Calculated properties

Within transition-state theory on optB88-vdW//r2SCAN+rVV10, the reaction [CH3O3S]* + MoCl5 → Cl* + [CH3O3S]MoCl4 at a full inhibitor layer of methanesulfonic acid (bound by MeSO3H + OH* → CH3SO3* + H2O; 3.4 per nm²) on amorphous SiO2 with 4.1 OH per 100 Å² of surface (supercell area 1.45 nm², p_gas = 10 Pa) (remark: not checked against measurements; one patch of a glass that a learned potential made; the slab has a lower form; with estimated vibrations) is found to have a lg(k_des/s⁻¹) for gaseous product desorption, T = 400 °C of 11.9.
Within transition-state theory on r2SCAN+rVV10, the reaction C4H12NOSi* + H* → C4H13NOSi at a full inhibitor layer of bis(dimethylamino)dimethylsilane (bound by SiMe2(NMe2)2 + H* → SiC4H12N* + C2H7N; 1.8 per nm²) on amorphous Al2O3 with 7.2 OH per 100 Å² of surface (simulation cell cross-section 1.11 nm²) (remark: this method missed its lab check on layers' densities and losses; one patch of a glass that a learned potential made; the slab has a lower form) is found to have a lg(k_des/s⁻¹) for gaseous product desorption, T = 250 °C of 6.5.